| crystal | space group | theory | volume [Å³/atom] |
|---|---|---|---|
| ordered HgS0.5Te0.5 | P-4m2 | PBEsol+D3(BJ) | 28.9 |